Calculated properties

K2Hg2Sb2Te5Se [Pmn21] was studied in r2SCANh, where its computed VBM–CBM gap equals 1.58 eV. Within Boltzmann equation in PET-MAD, on a structure that the potential relaxed and DFT didn't, NaAlGe [P63mc] (temperature: 300) is found to have an isotropic average of the lattice thermal conductivity κ_l at 300 K from MLP-based BTE calculations of 5.40 W/(m·K), a largest principal value of the lattice thermal conductivity tensor at 300 K (machine learning interatomic potential, phonon BTE) of 5.41 W/(m·K), a lattice thermal conductivity along the least conductive direction at 300 K (BTE, machine-learned potential) of 5.39 W/(m·K), a ratio of maximum to minimum directional lattice thermal conductivity at 300 K from the Boltzmann transport equation with a machine learning interatomic potential of 1.00, a directionally averaged lattice thermal conductivity κ_L of the isotopically pure crystal at 300 K from the phonon BTE with an ML potential of 5.50 W/(m·K) and a mean relative phonon linewidth at 300 K (BTE, machine-learning potential) of 1.66 %. SrNiH3 [Pm-3m] was studied in r2SCAN meta-GGA, where its elastic shear modulus equals 51 GPa and its Young's modulus (Y) equals 129 GPa. Within r2SCAN+rVV10, NF3 [I-43m] is found to have an E_f of -0.56 eV per atom. Within Boltzmann equation in PET-MAD, on a structure that the potential relaxed and DFT didn't, NaScO2 [R-3m] (temperature: 300) is found to have an isotropic average of the lattice thermal conductivity κ_l at 300 K from MLP-based BTE calculations of 11.67 W/(m·K), a largest principal value of the lattice thermal conductivity tensor at 300 K (machine learning interatomic potential, phonon BTE) of 14.69 W/(m·K), a lattice thermal conductivity along the least conductive direction at 300 K (BTE, machine-learned potential) of 5.62 W/(m·K), a ratio of maximum to minimum directional lattice thermal conductivity at 300 K from the Boltzmann transport equation with a machine learning interatomic potential of 2.61, a directionally averaged lattice thermal conductivity κ_L of the isotopically pure crystal at 300 K from the phonon BTE with an ML potential of 11.67 W/(m·K) and a mean relative phonon linewidth at 300 K (BTE, machine-learning potential) of 1.78 %. Within r2SCAN meta-GGA, CuAu3Ga3AlTe8 [P-4] is found to have a cell volume per atom of 29.4 Å3/atom. Within Boltzmann equation in the hybrid HSE06, SnGeSi2 [I2_12_12_1] is found to have a coherence fraction κ_C/κ_L at 300 K (HSE06, BTE) of 0.15 %, a lattice thermal conductivity anisotropy ratio κ_max/κ_min at 300 K (BTE, HSE06) of 1.18, a smallest eigenvalue of κ_lat (HSE06, phonon BTE, T = 300 K) of 25.00 W/(m·K), an average fractional linewidth Γ/ω at T = 300 K from the HSE06 phonon BTE of 0.40 % and a κ_l,avg (HSE06, T = 300 K) of 27.7 W/(m·K). KVO2 [C2/m] was studied in r2SCAN+U, where its largest atom-resolved magnetic moment equals 1.53 Bohr magnetons, its magnetisation μ_0M equals 0.00 T and its energy advantage of parallel spin alignment over the best alternative arrangement equals -15 meV per magnetic atom. Within r2SCAN meta-GGA, Li3Sc3Mo4S14 [P1] is found to have an elastic shear modulus of 18 GPa and a Young's modulus (Y) of 46 GPa. Within r2SCAN+rVV10, Sb3AsO6 [Pc] is found to have an elastic shear modulus of 15 GPa and a Young's modulus (Y) of 37 GPa. Ca2AgSc2Ge2O8(AsO4) [I4_1/acd] was studied in r2SCAN meta-GGA, where its computed minimum vertical gap between the valence and conduction bands equals 2.92 eV. Ti2Co2SnTe(103) surface [I-42d] (spin-restricted) was studied in r2SCAN+rVV10, where its surface energy σ equals 2.22 J/m². Rh4Be3Al(211) surface [Im-3m] was studied in r2SCAN meta-GGA, where its surface energy σ equals 2.60 J/m². Pr2ZnGe4 [Pnma] was studied in r2SCAN meta-GGA (remark: 4f moments left out), where its net magnetic moment μ equals 0.00 μB per atom. HfTi2O [Cmmm] was studied in r2SCAN, with independent particles, where its 193 nm k value of the film equals 2.00, its 193 nm refractive index (RI) of the film equals 1.22 and its thickness needed to block 193 nm light to OD 3 equals 55 nm. Pd5CuZn3 [I4mm] (spin-orbit: if heavy) was studied in r2SCAN meta-GGA, where its r2SCAN square-wire resistivity ρ (w = 8 nm, T = 300 K, any SOC correction included) equals 22.8 μΩ cm.